[r2SCAN on r2SCAN+rVV10 geometries] dehydrated amorphous SiO2 with strained, exposed Si sites and 1.4 free OH/nm², surface Si atom (bonded to 3 O, and to Cl of the adsorbate; 1.5 Å below the adsorbate-free surface's top heavy atom) beside reacted SiCl4 (split into Cl3Si (on O) and Cl (on Si)), surface concentration Γ = 0.69 nm⁻² (remark: one small patch, and a learned potential made the glass; the surface is metastable, as it has a lower form; other products may be lower): ground-state partial charge on Si from Bader analysis = 3.17 e, Si Bader charge (core-hole state, incl. hole charge) = 3.25 e